First-principles data

With PBE0-D3(BJ)//ωB97X-D3(BJ), we obtain for the gas-phase dissociative ionization e⁻ + AlCpH → AlCp⁺ + H + 2 e⁻ (remark: not checked against measurements) a thermochemical threshold at 0 K of 8.68 eV.
Calculations on the reaction O-H* + Hf(MeCp)2Me2 → O-Hf(MeCp)2Me* + CH4 (Hf(MeCp)2Me2 = dimethylbis(methylcyclopentadienyl)hafnium) at a full inhibitor layer of (dimethylamino)trimethylsilane (bound by SiMe3(NMe2) + H* → SiC3H9* + C2H7N; 2.5 per nm²), less one molecule per cell, on amorphous HfO2 with 6.7 OH per nm² (1.19 nm² cell) with optB88-vdW//r2SCAN+rVV10 (remark: not checked against measurements; one patch of a glass that a learned potential made; other bonds change too) yield an energy change of reaction from isolated reactants to adsorbed products of -2.77 eV and an E(separated products) − E(separated reactants) of -2.55 eV.
Calculations on an O atom (bonded to 2 Ga and 1 Zn; 2.01 Å from the defect) at interstitial H (charge +1; as a hydroxyl; nearest metals Zn at 2.5 Å, Zn at 2.7 Å, Zn at 2.8 Å, Ga at 2.8 Å and Ga at 3.1 Å) in a-GaZnO (Ga:Zn = 1:2) with r²SCAN (remark: such values missed their lab check; a learned potential made the glass; includes a lasting rearrangement of the glass) yield a ¹⁷O quadrupole coupling constant (C_Q) of 3.94 MHz and an asymmetry parameter of the nuclear quadrupole interaction of 0.27.
Calculations on an N atom (bonded to 1 Si at 1.74 Å and 3 Ti at 2.03 to 2.11 Å; bonded to the added Si; in the electrode's outer plane) at Si on Ti's site (0.9 Å outside the electrode's outer plane) in a stack of amorphous HfO2 between TiN(001) electrodes with 5.2 more O per nm² with r2SCAN ΔSCF (remark: atoms' shifts narrowly missed their lab check; one small model of the interface; the stack has a lower, rebuilt form; includes a wider rearrangement of the stack; atoms move off their sites) yield a N 1s binding energy shift with respect to the same atom without the defect of -0.13 eV.
With HSE06 ΔSCF on r2SCAN+rVV10 geometries, we obtain for a Cl atom (bonded to Ge; Cl-Ge 2.19 Å; one of 2 alike) of intact adsorbed GeCl4 on (0001)-oriented β-Si₃N₄ with surface concentrations of 6.0 × 10¹⁴ NH₂/cm² and 6.0 × 10¹⁴ NH/cm² (at a coverage of 0.67/nm²) (remark: not checked against measurements; a bond of the surface opens) a ΔEB(Cl 2p3/2) relative to Ge-bonded Cl in GeCl₄ gas of -3.96 eV.
Calculations on a Ga atom (bonded to 4 O; 3.78 Å from the defect) at an O vacancy (charge +2; the missing O was bonded to 1 In and 2 Ga; nearest metals Ga at 2.2 Å, In at 2.6 Å, Ga at 3.0 Å, Zn at 3.4 Å and In at 3.5 Å) in amorphous 1:3:2 indium-gallium-zinc oxide with r²SCAN (remark: such values missed their lab check; a learned potential made the glass; includes a lasting rearrangement of the glass) yield a ⁷¹Ga quadrupolar coupling constant C_Q of -7.2 MHz and an asymmetry parameter of the nuclear quadrupole interaction of 0.61.
With r²SCAN, we obtain for an O atom (bonded to 2 In and 2 Zn; 3.53 Å from the defect) at an O vacancy holding one H (charge +1; as H on metal; the missing O was bonded to 2 In and 2 Zn; nearest metals Zn at 1.8 Å, In at 2.1 Å, In at 2.3 Å, Zn at 2.5 Å and In at 3.1 Å) in amorphous 1:1:2 indium-gallium-zinc oxide (remark: such values missed their lab check; a learned potential made the glass) a ¹⁷O quadrupole coupling constant (C_Q) of -3.50 MHz and an asymmetry parameter of the nuclear quadrupole interaction of 0.79.
With r²SCAN, we obtain for the Co_{Au}–V_{Au} center in face-centered cubic Au (in the energetically most favorable arrangement on its migration route) a m_loc (solute) of 2.1 μB and a ΔM_tot (defective minus pristine cell) of 2.1 μB.